First-principles data

monoclinic ZrO₂, Os substituting for Zr, charge +1, spin 3/2, about C1 symmetry, nucleus: O with 1 Os at 1.94 Å and 2 Zr at 2.12 to 2.13 Å, 1.94 Å from the atom with the most spin; DFT-HSE06; smallest-magnitude principal value of the ¹⁷O hyperfine tensor: -2.88 MHz; ¹⁷O HFC principal value A_ii (second largest in magnitude): 3.67 MHz; ¹⁷O HFC principal value A_ii (greatest in magnitude): -11.1 MHz; core contribution to the ¹⁷O Fermi contact term: 3.88 MHz
monoclinic HfO2 [P21/c], Si on Hf's site next to W on Hf's site, charge 0, spin 1, about C1 symmetry, nucleus: O with 1 W at 2.03 Å and 2 Hf at 2.03 to 2.12 Å, 2.03 Å from the atom with the most spin; DFT-HSE06; smallest-magnitude principal value of the ¹⁷O hyperfine tensor: 2.26 MHz; ¹⁷O HFC principal value A_ii (second largest in magnitude): -3.23 MHz; ¹⁷O HFC principal value A_ii (greatest in magnitude): 7.18 MHz; core contribution to the ¹⁷O Fermi contact term: 2.37 MHz
θ-Al₂O₃, Hf substituting for Al, charge 0, spin 1/2, on the Al site with 6 O at a mean 1.93 Å, about Cs symmetry, nucleus: O with 3 Al at 1.75 to 1.88 Å, 3.43 Å from the atom with the most spin; DFT-HSE06; smallest-magnitude principal value of the ¹⁷O hyperfine tensor: -26.4 MHz; ¹⁷O HFC principal value A_ii (second largest in magnitude): -26.5 MHz; ¹⁷O HFC principal value A_ii (greatest in magnitude): -34.5 MHz; core contribution to the ¹⁷O Fermi contact term: 1.50 MHz